First-principles data

r2SCAN shifted to the HSE06 gap with spin–orbit coupling predicts that Li3LaBi2S6 in C2/m, #12 has a static index of refraction (electronic only) of 2.87, an optical dielectric constant of 8.21, an index of refraction at 589 nm of 3.33, a birefringence in the long-wavelength limit of 0.154, a birefringence at a wavelength of 589 nm of 0.266 and a photon energy hν at the 1 per micron onset of direct absorption of 2.35 eV.